rev-vdW-DF2 predicts that K₂SnPbF₆ (Pm, no. 6) (remark: doubtful: it includes the strain energy of another functional's geometry) has a ΔH_mix relative to KSnF₃ (P21/m) and KPbF₃ (P21/m) of 1.911 meV atom⁻¹.